Al3Ru2 (I4/mmm), vacancy-mediated Pt diffusion, on the Ru sublattice, in a pair with one Ru vacancy; PBEsol on r2SCAN geometries (remark: the same calculation in r2SCAN missed its lab check; an upper bound); activation energy of diffusion at a fixed vacancy concentration: 3.20 eV
CW2 (P-31m), vacancy-mediated vanadium diffusion, on the W sublattice, in a pair with one W vacancy; optB86b-vdW on r2SCAN geometries (remark: the same calculation in r2SCAN missed its lab check); activation energy of diffusion at a fixed vacancy concentration: 2.54 eV
RuSi (Pm-3m), W migration by the vacancy mechanism, on Ru's site, paired with a vacancy of Ru; optB86b-vdW on r2SCAN geometries (remark: the same calculation in r2SCAN missed its lab check; may not be converged with the cell's size); activation energy of diffusion at a fixed vacancy concentration: 3.60 eV
NV (P-6m2), vacancy-mediated Hf diffusion, substituting for V, as a complex with a vacant V site; r²SCAN (remark: this method missed its lab check; a structure wasn't relaxed in its final electronic state); activation energy of diffusion at a fixed vacancy concentration: 1.79 eV
NbAl3 (I4/mmm), Sb migration by the vacancy mechanism, on Al's site, paired with a vacancy of Al; PBEsol on r2SCAN geometries (remark: the same calculation in r2SCAN missed its lab check); activation energy of diffusion at a fixed vacancy concentration: 0.29 eV
Mo3Si (Pm-3n), vacancy-mediated vanadium diffusion, on the Mo sublattice, in a pair with one Mo vacancy; optB86b-vdW on r2SCAN geometries (remark: the same calculation in r2SCAN missed its lab check); activation energy of diffusion at a fixed vacancy concentration: 2.87 eV
AlRu (Pm-3m), vacancy-mediated Ca diffusion, on the Al sublattice, in a pair with one Al vacancy; RPBE on r2SCAN geometries (remark: the same calculation in r2SCAN missed its lab check; an upper bound; the vacancy wasn't relaxed in its final electronic state); activation energy of diffusion at a fixed vacancy concentration: 2.70 eV
CZr (Fm-3m), vacancy-mediated Mn diffusion, on the C sublattice, in a pair with one C vacancy; optB86b-vdW on r2SCAN geometries (remark: the same calculation in r2SCAN missed its lab check; a lower path may be missing); activation energy of diffusion at a fixed vacancy concentration: 1.75 eV
Si2W (I4/mmm), vacancy-mediated Zr diffusion, on the W sublattice, in a pair with one W vacancy; r²SCAN (remark: this method missed its lab check; may not be converged with the cell's size; an upper bound); activation energy of diffusion at a fixed vacancy concentration: 6.94 eV
CMo (P-6m2), vacancy-mediated Zn diffusion, on the Mo sublattice, in a pair with one Mo vacancy; PBEsol on r2SCAN geometries (remark: the same calculation in r2SCAN missed its lab check); activation energy of diffusion at a fixed vacancy concentration: 2.42 eV
AlOs (Pm-3m), vacancy-mediated Ir diffusion, on the Al sublattice, in a pair with one Al vacancy; RPBE on r2SCAN geometries (remark: the same calculation in r2SCAN missed its lab check; an upper bound); activation energy of diffusion at a fixed vacancy concentration: 3.23 eV
IrO2 (P42/mnm), vacancy-mediated Si diffusion, on the Ir sublattice, in a pair with one Ir vacancy; PBEsol on r2SCAN geometries (remark: the same calculation in r2SCAN missed its lab check); activation energy of diffusion at a fixed vacancy concentration: 4.17 eV
Si2Ti (Cmcm), vacancy-mediated Cd diffusion, on the Si site, paired with a V_Si, axes a < c < b; r²SCAN (remark: this method missed its lab check); activation energy of diffusion at a fixed vacancy concentration: 0.86 eV
AlCTa2 (P63/mmc), vacancy-mediated Mo diffusion, on the Al sublattice, in a pair with one Al vacancy; optB86b-vdW on r2SCAN geometries (remark: the same calculation in r2SCAN missed its lab check); activation energy of diffusion at a fixed vacancy concentration: 1.30 eV
Si2Zr (Cmcm), vacancy-mediated Li diffusion, Si-site substitution with a V_Si partner, c < a < b setting; optB86b-vdW on r2SCAN geometries (remark: the same calculation in r2SCAN missed its lab check); activation energy of diffusion at a fixed vacancy concentration: 1.24 eV
CNb (Fm-3m), vacancy-mediated Ge diffusion, on the C sublattice, in a pair with one C vacancy; r²SCAN (remark: this method missed its lab check); activation energy of diffusion at a fixed vacancy concentration: 3.29 eV
AlIr (Pm-3m), vacancy-mediated Pt diffusion, on the Ir sublattice, in a pair with one Ir vacancy; optB86b-vdW on r2SCAN geometries (remark: the same calculation in r2SCAN missed its lab check; an upper bound); activation energy of diffusion at a fixed vacancy concentration: 4.29 eV